Task: estimate the PET-MAD-S 1.6 (machine-learned potential) result for BiSbV2O8 [I-4, tetragonal] (remark: doubtful: the cell and its end members may not have kept one structure).
Answer: enthalpy of mixing ΔH_mix from the I41/a end members BiVO4 and SbVO4 2.599 meV atom⁻¹